According to rVV10, VSn<sub>4</sub>Te<sub>10</sub> in P-3m1 (uniaxial [11-20] strain of -2%) has a magnetic moment of 0.1 μB per atom.

At the DFT (LDA) level, Mg<sub>5</sub>ZnSe<sub>3</sub>Te<sub>3</sub> in P3m1 shows a hole mass (harmonic mean over directions) of 0.335 m_e.

At the DD-r²SCANH level, BeCuGaSe<sub>3</sub> in Cc shows a calculated smallest direct gap of 2.055 eV.

At the hybrid DFT (HSE06) level, Mg<sub>2</sub>HgSSe<sub>2</sub> in Cmc2<sub>1</sub> shows a calculated smallest direct gap of 2.530 eV and a hole mass (harmonic mean over directions) of 0.500 m_e.

According to HISS+SOC, W<sub>5</sub>TiN<sub>6</sub> in P3m1 has a volume of 11 Å³ per atom.

At the PBEsol+D3 level, GeCl<sub>2</sub>Br<sub>2</sub> in C2/c (pressure: 1.5 GPa) shows a calculated smallest direct gap of 2.568 eV.

At the MACE-MPA-0 (machine-learned potential) level, MgPd<sub>4</sub>Ag<sub>4</sub> in I4/mmm shows a volume of 17 Å³ per atom.

At the DD-r²SCANH level, NaTaF6 in P42/mcm shows a calculated band gap of 12.1 eV.

According to hybrid DFT (HSE06), La2CoNiC in #123 has a formation energy of -0.1 eV per atom.

According to DFT (r2SCAN), SrMg<sub>2</sub>Bi<sub>2</sub>O<sub>8</sub> in R-3 has a hole mass (harmonic mean over directions) of 2.756 m_e.

At the LAK level, carbon dioxide (CO<sub>2</sub>) in P4<sub>2</sub>/mnm (pressure: 4 GPa) shows an onset of strong absorption (10 per μm) of 8.528 eV, a reflectance at 589 nm of 5.495 %, a refractive index at 589 nm of 1.612, an extinction coefficient at 589 nm of 0.000, a refractive index at 193 nm of 1.838 and an extinction coefficient at 193 nm of 0.000. In experiments on CO2 (solid, Pa-3) at ambient pressure, the refractive index is 1.41 (at 589 nm).

According to DFT (r2SCAN), ScRuZn5 in P4/mmm (on the lattice of ScRuAl5) has a density of states within about 0.2 eV of the Fermi level of 0.633 states/eV per atom, an elastic constant C11 of 113.3 GPa, an elastic constant C12 of 40.75 GPa, an elastic constant C13 of 86.52 GPa, an elastic constant C33 of 90.84 GPa and an elastic constant C44 of 55.27 GPa.